DFT results

formula & symmetry & functional & result \\
\hline
P4S & Pmmn, No. 59 & r²SCAN+rVV10 & formation energy -0.1 eV/atom \\
Ba2MnCd3Sb4 & P3m1 & HSE & calculated band gap 0.7 eV \\